{"compound": "C₄H₁₈Ca₂Cl₄O₈", "space_group": "P2₁/c, No. 14", "method": "hybrid DFT (HSE06)", "theoretical band gap of the monolayer [eV]": 6.40}
{"compound": "Fe₄Ir", "space_group": "I4/m, No. 87", "system": "(100) face, top layer Fe, then Fe and Ir", "method": "DFT (r2SCAN)", "Fe surface-atom displacement along the outward normal, referenced to the slab center [angstrom]": -0.15}
{"compound": "GeSeS", "space_group": "P2₁/c, No. 14", "system": "F substituting for Se, growth conditions giving the lowest defect formation energy", "method": "r²SCAN+rVV10 with HSE06 band edges", "defect formation energy E^f for a mid-gap Fermi level [eV]": 1.23}
{"compound": "LuYO₂(O₂)", "space_group": "Cm, No. 8", "system": "vacancy on the Lu sublattice", "method": "r²SCAN with HSE06 band edges", "remark": "further charges may be stable", "E(2-/3-) - E_VBM [eV]": 2.40, "E_CBM - E(2-/3-) [eV]": 3.46}
{"compound": "zinc-blende CdTe", "space_group": "F-43m", "system": "As on Te's site next to Cl on Te's site", "method": "hybrid DFT (HSE06)", "pairing energy (energy cost of separating the pair) for Fermi energy at mid-gap [eV]": 0.38, "pairing energy (energy cost of separating the pair) for Fermi energy at the conduction band edge [eV]": 0.38, "pairing energy (energy cost of separating the pair) for neutral pair from neutral constituents [eV]": 1.74}
{"compound": "Pb₂MgI₆", "space_group": "C2/m, No. 12", "method": "r²SCAN+rVV10", "energy of exfoliation [meV/Å²]": 10.8, "exfoliation energy [meV atom⁻¹]": 62, "exfoliation energy relative to a lower-energy bulk stacking [meV/Å²]": 11.3}
{"compound": "Ba₂RhZn", "space_group": "P6₃/mmc, No. 194", "method": "r²SCAN+rVV10", "overall nucleus-to-nucleus thickness of the 2D sheet [angstrom]": 4.10, "strain ε of the layer when freed from the bulk [%]": 0.6, "layer-to-layer distance in the crystal [angstrom]": 8.24, "shortest distance between atoms in adjacent layers [angstrom]": 4.79}
{"compound": "Y₁₄ScIn", "space_group": "P4/mmm, No. 123", "system": "(001) face, top layer Y₂ScIn, then 4 Y", "method": "DFT (r2SCAN)", "electron work function [eV]": 2.86}
{"compound": "NbV₀.₇₅P₀.₂₅O₅", "space_group": "Pnma, No. 62", "system": "random solid solution", "method": "hybrid DFT (HSE06)", "theoretical electronic band gap E_g with SOC included [eV]": 3.53, "theoretical E_g^dir [eV]": 3.56, "theoretical band gap bowing parameter [eV]": -0.78}
{"compound": "BaMg₂Sb₂", "space_group": "P-3m1, No. 164", "system": "K substituting for Ba", "method": "DD-RSH-CAM", "E(0/-) - E_VBM [eV]": 0.03, "E_CBM - E(0/-) [eV]": 1.43}
{"compound": "InGaZnO₄", "space_group": "P2/m, No. 10", "system": "zinc divacancy (V_Zn–V_Zn), atomically ordered alloy", "method": "hybrid DFT (HSE06)", "remark": "v_Zn–v_Zn(0) can rearrange into a lower defect; v_Zn–v_Zn can rearrange into a lower defect; the host may rearrange around v_Zn(0)", "pairing energy (energy cost of separating the pair) for neutral pair from neutral constituents [eV]": 1.95}
{"compound": "ordered W₀.₅Mo₀.₅S₂", "space_group": "P-3m1, No. 164", "system": "Yb substituting for W, growth conditions giving the lowest defect formation energy", "method": "r²SCAN+rVV10 with HSE06 band edges", "remark": "further charges may be stable", "formation energy (charge 0, Fermi level at VBM) [eV]": 3.98, "formation energy (charge -1, Fermi level at VBM) [eV]": 4.28, "formation energy (charge -2, Fermi level at VBM) [eV]": 5.11}
{"compound": "Be2PN3", "space_group": "Cmc21", "system": "Mn on Be's site", "method": "r²SCAN with HSE06 band edges", "FWHM at 300 K of the luminescence from electron capture by a centre of charge +1 [eV]": 0.67}
{"compound": "LaAlO3", "space_group": "R-3c", "system": "Ga migration by the interstitial mechanism, rhombohedral, charge +3", "method": "hybrid DFT (HSE06)", "migration barrier along [1 2 -1] [eV]": 0.28}
{"compound": "Dion–Jacobson layered perovskite CsSr₂Nb₃O₁₀", "system": "(101) face, top layer a half layer of O, then O and Sr, from the bulk band edges", "method": "DFT (r2SCAN)", "EA [eV]": 3.95}
{"compound": "Sc₂TeSe₂", "space_group": "Immm, No. 71", "system": "F substituting for Te", "method": "r²SCAN+rVV10 with HSE06 band edges", "E(+/0) - E_VBM [eV]": 1.32, "E_CBM - E(+/0) [eV]": 0.02}